At the r²SCAN+rVV10 with HSE06 band edges level, the point defect N<sub>Se</sub> in AgYBaSe<sub>3</sub> (space group Cmcm) (Wyckoff 4c, x = 0, y = 0.08, z = 0.25) shows an acceptor level (0/-) above E<sub>v</sub> of 0.03 eV and an acceptor level (0/-) below E<sub>c</sub> of 2.04 eV.